Simulation summary

K$_{2}$AgBiSb$_{2}$ [P$\bar{4}$m2, #115], Hf$_\text{Bi}$ center, 1 out of 4 by GGA-PBEsol => lattice parameter along the a axis 4.931 Å, unit cell dimension c 8.048 Å, mean dopant–neighbour distance over the 4 closest atoms 2.798 Å, relative change in volume per atom -1.139 %
Ag$_{3}$AsS$_{3}$ [R3c, #161], P$_\text{As}$ center, 1 out of 4 by GGA-PBEsol => lattice parameter along the a axis 10.59 Å, unit cell dimension c 8.799 Å, mean dopant–neighbour distance over the 3 closest atoms 2.157 Å, relative change in volume per atom -0.453 %